{"formula": "β-Si3N4", "sg": "P63/m", "case": "(0001) surface, 5.8 Å film", "observed": "Si3N4 (amorphous): electron affinity 2 eV", "xc": "DFT-PBEsol", "conduction band minimum below the vacuum level [eV]": 3.92}
{"formula": "Ti2CO2", "sg": "I-4m2", "case": "2D slab, 3 layers thick", "xc": "optB88-vdW", "conduction band minimum below the vacuum level [eV]": 5.98}
{"formula": "4H-lead iodide", "case": "2D slab, 2 layers thick", "xc": "RPBE+D3", "conduction band minimum below the vacuum level [eV]": 3.62}
{"formula": "B1 yttrium nitride(001)", "case": "17.2 Å thin film", "xc": "PW91", "conduction band minimum below the vacuum level [eV]": 3.04}